Cd<sub>7</sub>ZnHg<sub>2</sub>S<sub>4</sub>Se<sub>6</sub> (Cm) by PET-OMAD-S (machine-learned potential) → bulk elastic modulus 55 GPa
ZnHgSTe (P-4m2) by SevenNet-0 (machine-learned potential) → bulk elastic modulus 45 GPa